DFT results

Q: What does LDA (VWN) give for the (0001) surface of Cu2ZrP2 in P-3m1 (12.2 Å film)?
A: The D(E) averaged from about 0.2 eV below to about 0.2 eV above E_F is 0.188 states/eV per atom.

Task: estimate the PBEsol+D3 result for a two-dimensional (2D) nanosheet of Bi3SbTe6 in No. 8 (2-layer).
Answer: electron affinity χ 4.2 eV

Task: estimate the DFT (r2SCAN) result for the point defect F_O (4-fold site) in Sr2RuHfO6 in No. 87 (with 16.7% fluorine).
Answer: total spin magnetic moment of the cell 0.995 μB and maximum local spin moment 0.785 μB

Q: What does DFT-PBEsol give for MgHgZn2S4 in No. 156?
A: The elastic-constant Debye temperature T_D is 260.7 K.

Q: What does HSE06@PBE give for a two-dimensional (2D) nanosheet of MoSeTe in No. 160 (3-layer)?
A: The calculated lowest direct bandgap is 0.738 eV.

Task: estimate the DFT-PBEsol result for Ga4AlP5 in R3m.
Answer: lattice parameter a 3.850 Å and lattice constant c 47.13 Å

Q: What does DFT-PBE give for Au4Pb2As3Sb in No. 8?
A: The formation energy from the elements is 0.2 eV per atom.

Q: What does WC give for the point defect In_Sn in MgSnSb2 in No. 160 (1 out of 7) (remark: doubtful)?
A: The D(E) averaged from about 0.4 eV below to about 0.4 eV above E_F is 0.245 states/eV per atom.

Task: estimate the DFT (r2SCAN) result for a neutral C interstitial in Ti3NbN4 in P4/mmm (32-atom cell).
Answer: D(E) averaged from about 0.4 eV below to about 0.4 eV above E_F 0.394 states/eV per atom

Q: What does DFT-PBE give for the point defect Hf_Bi in BiRuO3 in No. 161 (1 out of 6)?
A: The lattice parameter a is 5.769 Å, the lattice constant c is 12.63 Å, the mean dopant–neighbour distance over the 6 closest atoms is 2.156 Å and the relative change in volume per atom is -1.693 %.

Q: What does DFT-PBE give for a (001)-oriented film of TiMo (~10 Å thick ({211} of the parent cubic lattice))?
A: The lattice parameter a is 2.800 Å, the cell parameter along the b axis is 4.530 Å, the average nearest-neighbour interatomic distance is 2.567 Å and the thickness d from the bottommost to the topmost atom is 8.518 Å.

Task: estimate the DFT-PBE result for a two-dimensional (2D) nanosheet of ScNbPS2 in No. 160 (3-layer).
Answer: calculated bandgap energy 0.0 eV

Task: estimate the RPBE result for zircon-type yttrium orthovanadate(110) (10.1 Å slab).
Answer: electron affinity χ 4.6 eV

Q: What does DFT (r2SCAN) give for Sc3Al2N5 in No. 71?
A: The calculated bandgap energy is 1.0 eV.

Task: estimate the DFT (r2SCAN) result for MnFePtCo(110) in No. 99 (8.2 Å slab).
Answer: D(E) averaged from about 0.2 eV below to about 0.2 eV above E_F 0.468 states/eV per atom, spin polarization near E_F -38.84 % and maximum local spin moment 4.087 μB

Q: What does PET-OMAD-S (machine-learned potential) give for the neutral point defect S_Se in NbMoS2Se2 in No. 187 (relative to the pure elements, supercell of 24 atoms) (remark: doubtful: it includes the strain energy of another functional's geometry)?
A: The defect formation energy is -0.3 eV.